First-principles data

* triclinic Ag2Cl6KRb (P-1), at 2 gigapascals: DFT (PBEsol) spectral reflectance at 589 nm 9.029 %, index of refraction at 589 nm 1.240, absorption index k at 589 nm 0.659, index of refraction at 193 nm 2.144, absorption index k at 193 nm 0.523
* monoclinic GeHgSe (P2_1/m): DFT (PBEsol) spectral reflectance at 589 nm 67.25 %, absorption index k at 589 nm 4.886, index of refraction at 193 nm 0.951, absorption index k at 193 nm 1.631
* rhombohedral Ta3Ti5 (R32), lattice fixed to that of Ta3W5: DFT (PBEsol) spectral reflectance at 589 nm 63.38 %, index of refraction at 589 nm 2.992, absorption index k at 589 nm 4.093, index of refraction at 193 nm 0.977, absorption index k at 193 nm 2.563
* monoclinic Cd2CuInS4 (Cm): DFT (PBEsol) spectral reflectance at 589 nm 25.10 %, index of refraction at 589 nm 2.946, absorption index k at 589 nm 0.401, index of refraction at 193 nm 2.188, absorption index k at 193 nm 1.800